Calculated properties

## Mg2Pt2ZnIn (P-4m2)
DFT (PBEsol) results
cell volume per atom: 19.6 Å³ per atom

## intermetallic Hf4Mn (#72), +1% (001) biaxial strain
AM05 results
remark: doubtful: the smearing may have much effect on the result
density of states N(E) averaged over approximately E_F ± 0.2 eV: 1.281 states/eV per atom
spin polarization near the Fermi level: -1.75 %
maximum spin magnetic moment on a single atom: 0.454 μB

## MgHgGe2P4 (#82)
MS-PBEl results
cell volume per atom: 22.4 Å³ per atom

## SbSe2 (#164)
DFT-LDA results
remark: doubtful: it includes the strain energy of another functional's geometry
energy relative to the C2/m phase: 46.45 meV/atom

## intermetallic PuGa3 (#221)
DFT (r2SCAN) results
magnetic moment per atom: 0.00 μB per atom

## PbH2S2 (#164)
vdW-DF results
computed minimum vertical band gap: 2.513 eV

## Ga7AlTe2Se6 (#156)
GLLB-SC results
electron effective mass m*: 0.45 m0

## Ba2CaRuSe6 (I4/m), -2.4% biaxial strain in the (001) plane
SOGGA results
density of states N(E) averaged over approximately E_F ± 0.2 eV: 0.572 states/eV per atom
maximum spin magnetic moment on a single atom: 0.000 μB

## intermetallic Sc3IrZn2 (#139)
vdW-DF-cx results
density of states N(E) averaged over approximately E_F ± 0.4 eV: 0.602 states/eV per atom

## intermetallic Co2TiCu2 (#166)
SevenNet-0 (machine-learned potential) results
formation energy from the elements: 0.08 eV/atom

## C3Se2 (#64), in the unit cell of C3S2
DFT (r2SCAN) results
remark: doubtful
electron effective mass m*: 0.97 m0

## TiW3Si2C6 (#156)
r²SCAN+rVV10 results
remark: doubtful: the average over energy may be far from the value at the Fermi level itself, and can even change the other way
density of states N(E) averaged over approximately E_F ± 0.4 eV: 0.372 states/eV per atom

## BeCd3S2Te2 (#160)
DFT (r2SCAN) results
remark: without LO-TO splitting
ω_max(Γ): 575 cm⁻¹

## Pb3Cd2Se2Te3 (Immm)
MACE-MPA-0 (machine-learned potential) results
lowest zone-center optical phonon frequency (negative if imaginary): -80.06 cm⁻¹

## Sr2LuRuO6 (strontium lutetium ruthenium oxide) (#123)
SevenNet-0 (machine-learned potential) results
remark: not the ground state; without LO-TO splitting
ω_max(Γ): 731 cm⁻¹

## Ga2BNAs2 (#156)
PET-OMat-S (machine-learned potential) results
c44: 50.61 GPa
Poisson's ratio from the Hill-averaged bulk and shear moduli: 0.257
longitudinal sound velocity v_l (polycrystalline): 5.567 km/s
S-wave velocity of the polycrystalline material: 3.183 km/s
elastic-constant Debye temperature T_D: 415.8 K

## In2CS (#115)
rVV10 results
electron effective mass m*: 0.04 m0

## RhSnTe (rhodium tin telluride) (#14), +1.5% (010) biaxial strain
hybrid DFT (HSE06) results
computed minimum vertical band gap: 0.710 eV
elastic strain energy: 6.145 meV/atom
mean biaxial stress (tension positive): 3.015 GPa

## Hf4GaC2Te (#187)
DFT (r2SCAN) results
cell volume per atom: 16.8 Å³ per atom

## L10 FeNi, under uniaxial strain of -1.2% in the [001] direction
PBEsol+DMFT results
computed E_g: 0.00 eV

## Lu6TaO12 (lutetium tantalum oxide) (#148), -3% (0001) biaxial strain
optPBE-vdW results
density of states N(E) averaged over approximately E_F ± 0.4 eV: 0.440 states/eV per atom

## C6H8As2 (#14), pressurized to 2 GPa
HSE06+D3(BJ) results
computed minimum vertical band gap: 1.602 eV
hole eff. mass (directional harmonic avg.): 0.415 m0

## Fe3Pd5 (Cmmm), spins ferromagnetic
v2-sregTM results
density of states N(E) averaged over approximately E_F ± 0.4 eV: 0.793 states/eV per atom
spin polarization near the Fermi level: -62.90 %
maximum spin magnetic moment on a single atom: 3.188 μB

## intermetallic HfTi5Sn4 (#83)
DFT (r2SCAN) results
formation energy from the elements: -0.29 eV/atom